Computed values

* InGaZnO4 (amorphous, quench rate = 270 K/ps), O atom (neighbours Zn at 1.91 Å (which has 3 O), In at 2.00 Å (4 O), In at 2.13 Å (5 O); 2.77 Å from the defect) at an O vacancy holding one H (charge +1; as H on metal; the missing O was bonded to 1 In, 1 Ga and 2 Zn; nearest metals Ga at 1.9 Å, Zn at 2.4 Å, Zn at 2.5 Å, In at 2.8 Å and Ga at 3.3 Å): LAK on r²SCAN geometries (remark: such values missed their lab check; a learned potential made the glass) oxygen-17 quadrupolar coupling C_Q 4.97 MHz, quadrupole asymmetry parameter η 0.80
* amorphous InGaO_x (In/Ga = 1/1), O atom (bonded to 2 In and 2 Ga; 3.90 Å from the defect) at an O vacancy holding one H (charge +1; as H on metal; the missing O was bonded to 3 In; nearest metals In at 2.0 Å, In at 2.2 Å, In at 2.5 Å, Ga at 3.4 Å and In at 3.4 Å): r2SCAN (remark: such values missed their lab check; a learned potential made the glass) oxygen-17 quadrupolar coupling C_Q -2.96 MHz, quadrupole asymmetry parameter η 0.85
* amorphous indium gallium zinc oxide with an atomic ratio of In:Ga:Zn = 2:2:1, O atom (bonded to 2 In, 1 Ga and 1 Zn at 1.88 to 2.26 Å), defect-free quenched configuration #2: HSE06 on r²SCAN geometries (remark: such values missed their lab check; a learned potential made the glass) oxygen-17 quadrupolar coupling C_Q -2.29 MHz
* amorphous indium gallium zinc oxide with an atomic ratio of In:Ga:Zn = 3:1:2, O atom (bonded to 3 In and 1 Zn; 3.20 Å from the defect) at an O vacancy (charge +2; the missing O was bonded to 1 In and 2 Zn; nearest metals Zn at 2.2 Å, In at 2.6 Å, Zn at 2.9 Å, Zn at 3.2 Å and In at 3.2 Å): LAK on r²SCAN geometries (remark: such values missed their lab check; a learned potential made the glass) oxygen-17 quadrupolar coupling C_Q 2.76 MHz